First-principles data

rearranged form of amorphous SiO2 with F, one impact of a neutral 25 eV Ar atom, incident along the normal, on a line that passes 0.56 Å from F 1.4 Å below the top and 0.92 Å from Si 2.3 Å below the top, slab at 0 K, depths below the host's highest atom, negative above it | r2SCAN molecular dynamics (remark: the total energy wasn't well conserved; one trajectory, not a mean; a learned potential made the glass) | change in potential energy ΔU at t = 1.2 fs -0.02 eV | change in potential energy ΔU at t = 7.1 fs 0.13 eV | change in potential energy ΔU at t = 13.1 fs 1.95 eV | change in potential energy ΔU at t = 19.8 fs 8.56 eV | change in potential energy ΔU at t = 30.8 fs 5.44 eV | change in potential energy ΔU at t = 48 fs 9.64 eV
bare anatase TiO2(101), recoil ejection of O from the surface, kick along the outward normal to the O atom, which has 3 O-Ti bonds to the surface and lies 0.64 Å below the highest atom, 1.16 nm² cell at 0 K, one trajectory after a recoil of 10.32 eV | r2SCAN molecular dynamics | change in potential energy ΔU at t = 4.89 fs 0.93 eV | change in potential energy ΔU at t = 10.25 fs 3.38 eV | change in potential energy ΔU at t = 15.62 fs 5.68 eV | change in potential energy ΔU at t = 23.82 fs 7.14 eV | change in potential energy ΔU at t = 33.96 fs 8.08 eV | change in potential energy ΔU at t = 44.33 fs 8.65 eV
pristine W(100), one impact of a neutral 25 eV He atom, incident along the normal, on a line that passes 0.77 Å from W at the top and 1.23 Å from W 1.5 Å below the top, slab at 0 K, depths below the host's highest atom, negative above it | r2SCAN molecular dynamics (remark: one trajectory, not a mean) | change in potential energy ΔU at t = 37.8 fs 0.70 eV | change in potential energy ΔU at t = 79.7 fs 2.13 eV
(100) face of silicon, 2×1 reconstructed and covered with one hydrogen per dimer atom, after gaining 0.8 HF units per square nanometer, recoil ejection of F from the surface, kick along the outward normal to the F atom, which has 1 F-Si bond to the surface and is outermost, 1.18 nm² cell at 0 K, one trajectory after a recoil of 7.33 eV | r2SCAN molecular dynamics | change in potential energy ΔU at t = 75.3 fs 5.86 eV
pristine Pt(111), one impact of a neutral 6.8 eV Xe atom, incident at 45° from the normal, on a line that passes 0.97 Å from Pt at the top and 1.34 Å from Pt at the top, slab at 0 K, depths below the host's highest atom, negative above it | r2SCAN molecular dynamics (remark: one trajectory, not a mean) | change in potential energy ΔU at t = 1.3 fs -0.07 eV | change in potential energy ΔU at t = 24 fs -0.11 eV | change in potential energy ΔU at t = 44.4 fs -0.13 eV | change in potential energy ΔU at t = 64.8 fs -0.02 eV | change in potential energy ΔU at t = 85.7 fs 0.59 eV | change in potential energy ΔU at t = 108.2 fs 1.74 eV
pristine Cu(111), one impact of a neutral 15 eV Ar atom, incident along the normal, on a line that passes 0.71 Å from Cu at the top and 1.90 Å from Cu at the top, slab at 0 K, depths below the host's highest atom, negative above it | r2SCAN molecular dynamics (remark: one trajectory, not a mean) | change in potential energy ΔU at t = 53 fs 6.11 eV | change in potential energy ΔU at t = 70.6 fs 5.08 eV | change in potential energy ΔU at t = 86.8 fs 6.87 eV | change in potential energy ΔU at t = 102.3 fs 6.38 eV | change in potential energy ΔU at t = 117.5 fs 7.21 eV | change in potential energy ΔU at t = 132.7 fs 7.38 eV
monolayer of MoS2, one impact of a neutral 25 eV H atom, incident along the normal, on a line that passes 1.44 Å from S at the top and 1.89 Å from S at the top, slab at 0 K, depths below the host's highest atom, negative above it | r2SCAN molecular dynamics (remark: one trajectory, not a mean) | change in potential energy ΔU at t = 0.1 fs -0.05 eV | change in potential energy ΔU at t = 1 fs -0.08 eV | change in potential energy ΔU at t = 1.9 fs -0.15 eV | change in potential energy ΔU at t = 2.9 fs -0.22 eV | change in potential energy ΔU at t = 3.8 fs 0.28 eV | change in potential energy ΔU at t = 4.7 fs 0.52 eV
clean m-HfO$_{2}$($\bar{1}$11), one impact of a neutral 25 eV Ar atom, incident along the normal, aimed at a point 0.1 Å from the highest Hf atom, on a line that passes 1.69 Å from O at the top and 0.10 Å from Hf 0.9 Å below the top, slab at 0 K, depths below the host's highest atom, negative above it | r2SCAN molecular dynamics (remark: one trajectory, not a mean) | change in potential energy ΔU at t = 1.2 fs -0.02 eV | change in potential energy ΔU at t = 7.1 fs -0.04 eV | change in potential energy ΔU at t = 13 fs 0.05 eV | change in potential energy ΔU at t = 19 fs 0.95 eV | change in potential energy ΔU at t = 25.2 fs 8.05 eV | change in potential energy ΔU at t = 31.1 fs 20.63 eV
β-Si$_{3}$N$_{4}$(0001) slab carrying 6.0 OH and 6.0 NH per square nanometer, recoil ejection of NH from the surface, kick along the outward normal to the group NH as a whole, which has 2 N-Si bonds to the surface and whose N lies 1.35 Å below the highest atom, 1.50 nm² cell at 0 K, one trajectory after a recoil of 11.47 eV | r2SCAN molecular dynamics | change in potential energy ΔU at t = 4.56 fs 1.93 eV | change in potential energy ΔU at t = 9.79 fs 4.67 eV | change in potential energy ΔU at t = 16.07 fs 6.38 eV | change in potential energy ΔU at t = 22.98 fs 7.61 eV | change in potential energy ΔU at t = 33.28 fs 8.26 eV | change in potential energy ΔU at t = 45.3 fs 9.66 eV
graphite(0001) surface, one impact of a neutral 14 eV Ar atom, incident at 45° from the normal, on a line that passes 1.42 Å from C at the top and 0.43 Å from C at the top, slab at 0 K, depths below the host's highest atom, negative above it | r2SCAN molecular dynamics (remark: one trajectory, not a mean) | change in potential energy ΔU at t = 161.5 fs 2.68 eV
bare α-Al2O3(0001), recoil ejection of Al from the surface, kick along the outward normal to the Al atom, which has 3 Al-O bonds to the surface and is outermost, 1.37 nm² cell at 0 K, one trajectory after a recoil of 16.96 eV | r2SCAN molecular dynamics | change in potential energy ΔU at t = 51.98 fs 13.71 eV | change in potential energy ΔU at t = 63.35 fs 14.11 eV
pristine Mo(110), one impact of a neutral 25 eV Ar atom, incident along the normal, on a line that passes 0.87 Å from Mo at the top and 0.84 Å from Mo 2.1 Å below the top, slab at 0 K, depths below the host's highest atom, negative above it | r2SCAN molecular dynamics (remark: one trajectory, not a mean) | change in potential energy ΔU at t = 35.2 fs 9.06 eV | change in potential energy ΔU at t = 46.3 fs 9.78 eV | change in potential energy ΔU at t = 68.4 fs 7.19 eV | change in potential energy ΔU at t = 78.3 fs 8.56 eV | change in potential energy ΔU at t = 88 fs 9.97 eV | change in potential energy ΔU at t = 107.4 fs 10.33 eV
pristine (100)-oriented Si$_{0.5}$Ge$_{0.5}$ surface with p(2×2)-ordered asymmetric dimers, one impact of a neutral 25 eV Ar atom, incident along the normal, aimed at a point 0.1 Å from the highest Si atom, on a line that passes 0.10 Å from Si 0.9 Å below the top and 1.97 Å from Ge 3.1 Å below the top, slab at 0 K, depths below the host's highest atom, negative above it | r2SCAN molecular dynamics (remark: one trajectory, not a mean) | change in potential energy ΔU at t = 46.7 fs 12.02 eV | change in potential energy ΔU at t = 70 fs 8.60 eV | change in potential energy ΔU at t = 113.6 fs 13.81 eV | change in potential energy ΔU at t = 155.6 fs 16.70 eV | change in potential energy ΔU at t = 197.6 fs 15.19 eV | change in potential energy ΔU at t = 233.6 fs 13.65 eV
clean m-ZrO$_{2}$($\bar{1}$11), recoil ejection of O from the surface, kick along the outward normal to the O atom, which has 2 O-Zr bonds to the surface and is outermost, 1.33 nm² cell at 0 K, one trajectory after a recoil of 10.6 eV | r2SCAN molecular dynamics | change in potential energy ΔU at t = 4.9 fs 1.76 eV | change in potential energy ΔU at t = 10.56 fs 4.65 eV | change in potential energy ΔU at t = 16.35 fs 6.43 eV | change in potential energy ΔU at t = 24.68 fs 7.44 eV | change in potential energy ΔU at t = 34.19 fs 8.07 eV | change in potential energy ΔU at t = 44.9 fs 8.50 eV
clean TiC(100) surface, recoil ejection of C from the surface, kick along the outward normal to the C atom, which has 5 C-Ti bonds to the surface and is outermost, 0.75 nm² cell at 0 K, one trajectory after a recoil of 9.722 eV | r2SCAN molecular dynamics | change in potential energy ΔU at t = 4.38 fs 0.94 eV | change in potential energy ΔU at t = 9.17 fs 3.10 eV | change in potential energy ΔU at t = 13.88 fs 5.00 eV | change in potential energy ΔU at t = 20.71 fs 6.26 eV | change in potential energy ΔU at t = 28.97 fs 7.13 eV | change in potential energy ΔU at t = 37.34 fs 7.69 eV